Calculated properties

| crystal | space group | functional | extinction coefficient κ of the film at a wavelength of 248 nm | real part of the film's complex refractive index at 248 nm |
|---|---|---|---|---|
| MnV2O5 | Cmcm | r2SCAN with the gap of HSE06, with independent particles | 0.49 | 2.57 |
| Bi2Au2Ca3 | Cmmm | r2SCAN, with independent particles | 2.00 | 1.46 |
| Fe4CoGa | P4/mmm | r2SCAN, with independent particles | 1.96 | 1.41 |
| TlSr2BiO6 | C2/m | r2SCAN with the gap of HSE06, with independent particles | 0.57 | 2.16 |
| Sn2Al2Ac3 | Immm | r2SCAN+rVV10, with independent particles | 2.41 | 1.35 |
| V3Rh2GaO12 | P-1 | r2SCAN+U with the gap of HSE06, with independent particles | 0.67 | 2.42 |
| B20 iron germanide | - | r2SCAN, with independent particles | 2.78 | 2.65 |
| NiAsO3 | P1 | r2SCAN+U with the gap of HSE06, with independent particles | 0.29 | 2.23 |